* tetragonal Be₃CoO [P4̄m2]: r2SCAN meta-GGA density 4.09 g/cm³, cohesive energy 4.81 eV/atom, states at Fermi level 0.202 per eV per atom
* hexagonal Al₃CuNb₂ [P6₃/mmc]: r2SCAN meta-GGA density 6.06 g/cm³, energy above competing phases -71 meV/atom, cohesive energy 5.07 eV/atom, states at Fermi level 0.22 per eV per atom
* triclinic AuSbS₃ [P1̄]: r2SCAN+rVV10 density 6.00 g/cm³, energy above competing phases 41 meV/atom, cohesive energy 3.32 eV/atom
* cubic MnTi₁₂Sc₃C₁₆ [Im3̄m]: r2SCAN meta-GGA density 4.75 g/cm³, energy above competing phases 109 meV/atom, cohesive energy 6.81 eV/atom, states at Fermi level 0.22 per eV per atom
* monoclinic Co₂ScH [C2/m]: r2SCAN meta-GGA density 6.18 g/cm³, energy above competing phases 169 meV/atom, cohesive energy 4.17 eV/atom, states at Fermi level 0.42 per eV per atom
* GaNb3N6 [P-3m1]: r2SCAN meta-GGA density 5.92 g/cm³, energy above competing phases 371 meV/atom, cohesive energy 5.71 eV/atom, states at Fermi level 0.23 per eV per atom
* Li2Mn(CO3)2(O2) [P-1]: r2SCAN+U density 2.82 g/cm³, energy above competing phases 94 meV/atom
* tetragonal Pt₄Ge [P4/mbm]: DFT (PBEsol) density 18.88 g/cm³, states at Fermi level 0.78 per eV per atom
* DyCrO3 [Pnma]: r2SCAN+U density 7.99 g/cm³, energy above competing phases -68 meV/atom; vs experiment: density = 7850 kg/m³
* rhombohedral Ag₂LaBa₂ [R3̄]: r2SCAN meta-GGA density 5.61 g/cm³, energy above competing phases 42 meV/atom, cohesive energy 2.92 eV/atom, states at Fermi level 0.99 per eV per atom
* orthorhombic RuBa₃O₅ [Pnma]: r2SCAN meta-GGA density 6.13 g/cm³, energy above competing phases 85 meV/atom, cohesive energy 5.27 eV/atom
* orthorhombic Ni₃NaO₆ [Cmcm]: r2SCAN+U+rVV10 density 4.34 g/cm³, energy above competing phases 33 meV/atom